Computed values

Task: estimate the DFT (LDA) result for Pb2STe (space group R-3m) (R3m configuration, 50% heteroatomic pairs) (remark: doubtful: it includes the strain energy of another functional's geometry).
Answer: energy relative to the R-3m ordering with 25% unlike pairs -1.145 meV atom⁻¹

Task: estimate the DFT-r2SCAN result for SnGeSeTe (space group R3m).
Answer: energy relative to the R-3m ordering with 25% unlike pairs -29.34 meV atom⁻¹